First-principles data

## NpOs2Si2 (space group I4/mmm)
r2SCAN results
density: 13.23 g/cm³
energy above competing phases: -107 meV/atom
cohesive energy: 6.69 eV/atom
states at Fermi level: 0.48 per eV per atom

## NaAgF2 (space group Fd-3m)
r2SCAN results
density: 5.20 g/cm³
energy above competing phases: 16 meV/atom
cohesive energy: 3.47 eV/atom

## Ta₅B₃N (space group P2₁/m)
r2SCAN results
density: 14.69 g/cm³
energy above competing phases: 48 meV/atom
cohesive energy: 7.90 eV/atom
states at Fermi level: 0.24 per eV per atom

## Ce₃Si₅P (space group P6̄2m)
PBE results
density: 5.56 g/cm³
energy above competing phases: 77 meV/atom
cohesive energy: 5.07 eV/atom
states at Fermi level: 1.24 per eV per atom

## TaIr₅P (space group P4/mmm)
r2SCAN results
density: 19.02 g/cm³
energy above competing phases: -5 meV/atom
cohesive energy: 7.35 eV/atom
states at Fermi level: 0.39 per eV per atom

## monoclinic potassium hexachlorostannate
r2SCAN+rVV10 results
density: 2.79 g/cm³
energy above competing phases: -121 meV/atom
cohesive energy: 3.26 eV/atom
experiment: K2SnCl6 (Fm-3m): density 2.687 g/cm³ (specific gravity)

## BaCu₂Te₂ (space group I4/mmm)
PBE results
density: 6.59 g/cm³
energy above competing phases: 70 meV/atom
cohesive energy: 3.44 eV/atom

## YFeC (space group P4/mmm)
r2SCAN results
density: 5.48 g/cm³
cohesive energy: 5.72 eV/atom
states at Fermi level: 0.387 per eV per atom

## Sr₂Bi₃ (space group Pnna)
PBE results
density: 7.36 g/cm³
energy above competing phases: -12 meV/atom
cohesive energy: 2.87 eV/atom
states at Fermi level: 0.31 per eV per atom

## Pt₄Se₃Cl₂ (space group P3̄m1)
r2SCAN+rVV10 results
density: 10.03 g/cm³
energy above competing phases: 55 meV/atom
cohesive energy: 4.32 eV/atom
states at Fermi level: 0.25 per eV per atom

## Cs3Co2W2Cl13 (space group Cm)
r2SCAN+U+rVV10 results
density: 4.13 g/cm³
energy above competing phases: 32 meV/atom

## ZnCr₂O₂Cl₄ (space group Cm)
r2SCAN+rVV10 results
density: 3.30 g/cm³
energy above competing phases: 30 meV/atom
cohesive energy: 4.07 eV/atom

## ordered PdI₂.₅Br₀.₅ (space group C2)
r2SCAN+rVV10 results
density: 6.08 g/cm³
energy above competing phases: 21 meV/atom
cohesive energy: 2.42 eV/atom

## Rb₃W₂F₉ (space group R3m)
r2SCAN+U results
density: 5.44 g/cm³
energy above competing phases: 126 meV/atom

## Li₂AlB (space group F4̄3m)
PBE results
density: 2.00 g/cm³
energy above competing phases: 279 meV/atom
cohesive energy: 3.15 eV/atom

## InSn₄ (space group P6/mmm)
r2SCAN results
density: 7.16 g/cm³
cohesive energy: 2.98 eV/atom
states at Fermi level: 0.486 per eV per atom

## TiCu₂Zn (space group Fm3̄m)
r2SCAN results
density: 7.64 g/cm³
energy above competing phases: -24 meV/atom
cohesive energy: 3.68 eV/atom
states at Fermi level: 0.39 per eV per atom

## Cs₂GeTeO₆ (space group P3̄1c)
r2SCAN+rVV10 results
density: 4.90 g/cm³
cohesive energy: 4.16 eV/atom

## Pb₂CdF₆ (space group Immm)
r2SCAN results
density: 7.49 g/cm³
energy above competing phases: 13 meV/atom
cohesive energy: 3.85 eV/atom

## CsAu2Hg2 (space group I4/mmm)
r2SCAN+rVV10 results
density: 11.07 g/cm³
cohesive energy: 2.19 eV/atom
states at Fermi level: 0.288 per eV per atom

## Os₂HfSn (space group Fm3̄m)
r2SCAN results
density: 16.84 g/cm³
energy above competing phases: 64 meV/atom
cohesive energy: 6.79 eV/atom

## NaMnAs (space group P4/nmm)
r2SCAN+rVV10 results
density: 4.20 g/cm³
cohesive energy: 3.22 eV/atom
experiment: density 4.09 g/cm³ (Cu2Sb type, measured density)

## Mn₂Ir (space group Cmmm)
r2SCAN results
density: 12.13 g/cm³
energy above competing phases: -21 meV/atom
cohesive energy: 4.95 eV/atom
states at Fermi level: 0.26 per eV per atom

## NaAlS₂ (space group P4₁2₁2)
r2SCAN results
density: 2.13 g/cm³
cohesive energy: 4.04 eV/atom